Calculated properties

Formula, Space group, System, Method, Calculated electronic band gap [eV], lab value
InGaO3, "R-3, no. 148", -, r²SCAN0, 4.59, "InGaO3 (β-Ga2O3 type, C2/m): band gap = 3.3 eV (approximate)"
tarbuttite (HZn2PO5), -, -, HSE06@PBE, 5.38, -
InAl3N4, "P3m1, no. 156", -, DFT (PBE), 1.32, -
R8 Si, R-3, "(10-10) surface, 3.4 Å film, hydrogen-capped", DFT (PBE), 2.65, "bulk Si (cubic, Fd-3m): band gap = 1.12 eV (298 K)"